Computed values

Formula	Space group	Theory	Electron density-of-states effective mass [m₀]	Effective conduction band density of states (300 K) [cm^-3]	mh* [m₀]	Hole density-of-states effective mass [m₀]	Effective density of states in the valence band at 300 K [cm^-3]	VB1–VB2 splitting in the spin channel of the VBM [eV]
rhombohedral SrAl3(BO3)4	#155	DFT (r2SCAN)	6.8	4.4e+20	5.4	6.4	4.1e+20	0.00